GaAl₃P₂AsSb (space group #25)
functional: SCAN
formation energy from the elements: -0.46 eV/atom

PtBa₂Se (space group #123)
functional: r2SCAN
formation energy from the elements: -1.56 eV/atom

NiFe₂Te₃ (space group #167)
functional: LDA
remark: doubtful: it includes the strain energy of another functional's geometry
formation energy from the elements: 0.08 eV/atom

ZnAgPdCa (space group #160)
functional: PBEsol
formation energy from the elements: -0.39 eV/atom